DFT results

SCAN+rVV10 run on CaMgMo2O8 (P422) (remark: doubtful: the cell and its end members may not have kept one structure) finished: energy of mixing from CaMoO4 and MgMoO4 in the P4/nbm structure = 21.88 meV/atom